r2SCAN+rVV10 predicts that monoclinic Ba<sub>4</sub>PdTeI<sub>2</sub> in P2/m, monoclinic has a volume of 41.8 Å³/atom.